crystal & symmetry & functional & result \\
\hline
La2Hg3 & I4/mmm & r2SCAN meta-GGA & mass density 10.38 g cm⁻³; E_hull (compound itself excluded from the hull) 47 meV/atom; cohesive energy per atom 2.39 eV per atom; DOS at EF 0.45 per eV per atom \\
FeCo₅Ga₂ & P4/mmm & r²SCAN+rVV10 & mass density 8.93 g cm⁻³; E_hull (compound itself excluded from the hull) -3 meV/atom; cohesive energy per atom 4.66 eV per atom; DOS at EF 0.29 per eV per atom \\
Li₃VSe₄ & P4̄3m & r²SCAN+rVV10 & mass density 2.86 g cm⁻³; E_hull (compound itself excluded from the hull) 59 meV/atom; cohesive energy per atom 3.64 eV per atom \\
Sr₂FePdO₆ & R3̄ & r²SCAN+U & mass density 5.98 g cm⁻³; E_hull (compound itself excluded from the hull) 39 meV/atom; DOS at EF 0.80 per eV per atom \\